Task: estimate the PBEsol result for Ag3Al5 (Amm2) (under uniaxial strain of +1.5% in the [001] direction).
Answer: lattice constant a 2.878 Å, lattice constant b 7.946 Å, lattice constant c 11.41 Å, density 5.835 g/cm³, mean distance to the nearest neighbour 2.785 Å and shortest distance from Al to its first shell of neighbours 2.771 Å

Q: What does PBE+U give for ReMn2AlO6 (R3)?
A: The lattice constant a is 5.222 Å and the lattice constant c is 13.54 Å.

Task: estimate the PBEsol result for Mn2FeNi3 (Pmmm).
Answer: lattice constant a 2.434 Å, lattice constant b 3.562 Å, lattice constant c 7.314 Å, density 8.953 g/cm³, mean distance to the nearest neighbour 2.420 Å and shortest distance from Fe to its first shell of neighbours 2.434 Å

Task: estimate the PBEsol result for Cd6S3SeTe2 (P3m1) (+1.5% uniaxial strain along [11-20]).
Answer: lattice constant a 4.299 Å, lattice constant c 21.07 Å, density 5.379 g/cm³, mean distance to the nearest neighbour 2.609 Å, shortest distance from Se to its first shell of neighbours 2.624 Å and longest distance from Se to its first shell of neighbours 2.645 Å

Q: What does PBE give for a 2D sheet of Hf3S5Te?
A: The lattice constant a is 6.401 Å, the mean distance to the nearest neighbour is 2.587 Å and the height between the outermost atoms is 3.326 Å.

Task: estimate the rev-vdW-DF2 result for MoNI (P-6m2) (at 1.5 GPa).
Answer: lattice constant a 3.148 Å, lattice constant c 11.27 Å, density 8.135 g/cm³, mean distance to the nearest neighbour 2.447 Å and mean distance from the N site to its 3 nearest neighbours 2.129 Å

Q: What does PBEsol give for NaLiS2 (P63/mmc) ((0001) biaxial strain, ε = -3%)?
A: The lattice constant a is 4.009 Å, the lattice constant c is 10.49 Å, the density is 2.139 g/cm³, the mean distance to the nearest neighbour is 2.396 Å, the shortest distance from Li to its first shell of neighbours is 2.546 Å and the longest distance from Li to its first shell of neighbours is 2.546 Å.

Task: estimate the PBEsol result for Sr2ScTaO6 (C2/c) (+0.5% biaxial strain in the (001) plane).
Answer: lattice constant a 8.018 Å, lattice constant b 8.135 Å, lattice constant c 7.967 Å, density 6.354 g/cm³, mean distance to the nearest neighbour 2.115 Å and shortest distance from Sc to its first shell of neighbours 2.077 Å

Task: estimate the PBE+U result for Sr2MnOF6 (Cc).
Answer: lattice constant a 11.03 Å, lattice constant b 8.916 Å, lattice constant c 6.848 Å and β of the conventional cell 125.9 °

Task: estimate the PBE result for CuCo2AlO4 (C2/m).
Answer: lattice constant a 11.61 Å, lattice constant b 2.880 Å, lattice constant c 4.971 Å, density 5.499 g/cm³, mean distance to the nearest neighbour 1.892 Å and β of the conventional cell 98.19 °

Q: What does r2SCAN give for Ge3SiO8 (Cmmm) (+1% biaxial strain in the (001) plane)?
A: The lattice constant a is 6.211 Å, the lattice constant b is 6.231 Å, the lattice constant c is 5.625 Å, the density is 5.705 g/cm³, the mean distance to the nearest neighbour is 1.831 Å and the shortest distance from Ge to its first shell of neighbours is 1.867 Å.

Task: estimate the PBEsol result for CdZnSnO4 (Pmc21).
Answer: lattice constant a 3.149 Å, lattice constant b 5.312 Å, lattice constant c 9.981 Å, density 7.171 g/cm³ and mean distance to the nearest neighbour 2.067 Å

Task: estimate the PBEsol result for lithium manganese dioxide (Fddd) ((001) biaxial strain, ε = -1.5%).
Answer: lattice constant a 7.777 Å, lattice constant b 7.837 Å, lattice constant c 9.364 Å, density 4.370 g/cm³, mean distance to the nearest neighbour 1.916 Å and shortest distance from O to its first shell of neighbours 1.887 Å
When unstrained LiMnO2 (orthorhombic, Pmmn) is measured, the density is 4.2 g/cm³.

Task: estimate the r2SCAN result for Pt3PdGeSi3 (Pm).
Answer: lattice constant a 5.650 Å, lattice constant b 3.599 Å, lattice constant c 6.044 Å, density 11.46 g/cm³, mean distance to the nearest neighbour 2.433 Å and β of the conventional cell 90.15 °

Q: What does r2SCAN+D3(BJ) give for metatelluric acid (P212121)?
A: The lattice constant a is 4.646 Å, the lattice constant b is 7.692 Å, the lattice constant c is 8.579 Å, the density is 4.194 g/cm³, the mean distance to the nearest neighbour is 1.325 Å and the shortest distance from H to its first shell of neighbours is 0.986 Å.

Task: estimate the rev-vdW-DF2 result for SnGeSSe (Pmc21) (under uniaxial strain of +1% in the [001] direction).
Answer: lattice constant a 3.954 Å, lattice constant b 4.314 Å, lattice constant c 11.30 Å, density 5.207 g/cm³, mean distance to the nearest neighbour 2.533 Å and shortest distance from Sn to its first shell of neighbours 2.696 Å